compound	system	theory	remark	result
first transition state in the aqueous oxidation of the Si-Si bond of SiHF2-SiH3 (a cluster model of silicon) by H2O2 with HF	3 further explicit waters, etchant at 1 mol/L, its parts already together, multistep oxidation; at this point: Si-O forms and H transfer	ωB97M-V/SMD//B3LYP-D4	-	WBI(Si–Si_leaving) 0.91; IAO partial charge of the central Si 1.30 e; intrinsic atomic orbital (IAO) charge of the departing silicon 0.31 e; bond order (Wiberg) of the nascent Si–O bond 0.38
diamond (carbon)	magnesium substitutional neighboring a tin substitutional, charge -1, spin 1/2, about C1 symmetry, nucleus: C with 4 C at 1.51 to 1.55 Å, 2.26 Å from the atom with the most spin	r2SCAN on HSE06 geometries	-	net unpaired spin inside the atomic Voronoi polyhedron 0.021 electrons
In-Ga-O in the amorphous phase (In:Ga at. ratio 2:1)	O atom (bonded to 2 In and 1 Ga; to 3 In and 1 Ga without the defect; 2.14 Å from the defect) at an O vacancy (charge +2; the missing O was bonded to 2 In and 1 Ga; nearest metals Ga at 2.1 Å, In at 2.3 Å, In at 2.4 Å, In at 3.4 Å and In at 3.6 Å)	LAK on r2SCAN geometries	such values missed their lab check; a learned potential made the glass	¹⁷O C_Q 3.55 MHz
4H-silicon carbide	aluminum substitutional on silicon neighboring an oxygen substitutional on carbon, 4H polytype, charge 0, spin 1/2, on the hexagonal site of C and the quasi-cubic site of Si, about C1 symmetry, nucleus: Al with 1 O at 1.94 Å and 3 C at 1.95 to 1.97 Å, part of the defect, 3.31 Å from the atom with the most spin	HSE06	the isotropic part lacks core polarization	isotropic ²⁷Al HFCC 1.15 MHz; ²⁷Al dipolar hyperfine coupling b (A_∥ = a_iso + 2b) 1.73 MHz
amorphous In-Ga-Zn oxide (In:Ga:Zn = 2:1:3)	Zn atom (bonded to 4 O; 3.68 Å from the defect) at an O vacancy holding one H (charge -1; as H on metal; the missing O was bonded to 2 In and 2 Zn; nearest metals In at 2.2 Å, In at 2.3 Å, Zn at 2.4 Å, Ga at 2.9 Å and Zn at 3.0 Å)	r²SCAN	not checked against measurements; a learned potential made the glass; it may ionize in a larger cell; metals trap two of the electrons, and in HSE06 such forms are almost never as stable as charge +1; without the cell's charged background, about 0.2 eV higher per unit of positive charge; with the core hole its sign may differ	initial-state ΔBE(Zn 1s) vs. the Zn mean in the defect-free film 0.14 eV; initial-state zinc 1s core-electron binding energy minus that of the same atom without the defect 0.22 eV
a-Ga2O3	one triplet O2 molecule, at one cell's bottleneck, in a ring of 5 Ga and 5 O atoms, centred 1.66 Å from the nearest atom of the undisturbed glass, closest contact O to Ga 2.28 Å, at the transition state	r2SCAN+rVV10	a learned potential made the glass; bonds of the glass change; the search can miss sites where the gas takes an electron or reacts; a lower path may be missing	net molecular charge (Bader) -0.24 e; ratio of the molecule's spin magnetic moment to its gas-phase value 0.87; intramolecular bond distance 1.246 Å; maximum displacement d_max of any glass atom 1.38 Å; glass strain energy 1.49 eV
AlCl3 adsorbed on Al-terminated RuAl(100) precovered with 2.5 (EtCp) per nm²	1.61 nm² cell	rev-vdW-DF2	the search may have missed a lower arrangement of the layer	Bader net charge Q_ads -0.45 e; adsorbate-induced work function change 0.36 eV; highest harmonic vibrational frequency of the adsorbate 454 cm^-1
α-cristobalite SiO2(101) with 4.9 single silanols per nm²	etch step (*O)3Si(CH3) + CF3(g) → (*O)3Si(CH2•) + CHF3(g) (CF3• taking H), 1.63 nm² cell	transition-state theory on HSE06-D3(BJ)//r2SCAN+rVV10 with a CCSD(T) cluster correction	this method missed its lab check on barriers; a barrierless path may exist; semilocal DFT tends to lower or remove radicals' barriers	base-10 logarithm of the reaction rate in s⁻¹ per unoccupied site, starting from the gaseous reactant at 1 Torr and 25 °C -5.1; base-10 logarithm of the reaction rate in s⁻¹ per unoccupied site, starting from the gaseous reactant at 1 Torr and 250 °C -2.1; base-10 logarithm of the reaction rate in s⁻¹ per unoccupied site, starting from the gaseous reactant at 1 Torr and 600 °C -0.3; log₁₀ of the surface reaction rate constant k (s⁻¹) from the adsorbed state at 25 °C 2.4; log₁₀ of the surface reaction rate constant k (s⁻¹) from the adsorbed state at 250 °C 6.3